DFT results

crystal	space group	system	functional	remark	result
iridium (Ir)	Fm-3m	step edge parallel to [010] between (100) terraces, single-layer height, without reconstruction	r2SCAN+rVV10 on rescaled PBEsol geometries	this method missed its lab check	isolated-step energy per unit length (extrapolated from terrace widths of 5.8 to 13.4 Å) 129.7 meV/Å
nickel monoaluminide (NiAl)	Pm-3m	ledge along [011] on the (100) surface terminated by the Al layer, single-layer height, without reconstruction	r2SCAN+rVV10 on rescaled PBEsol geometries	this method missed its lab check	isolated-step energy per unit length (extrapolated from terrace widths of 4.0 to 12.1 Å) 107.8 meV/Å